Calculated properties

* Rb2CaSn2Se4 [C2/m, no. 12]: PBEsol lowest zone-center optical phonon frequency (negative if imaginary) 29.94 cm⁻¹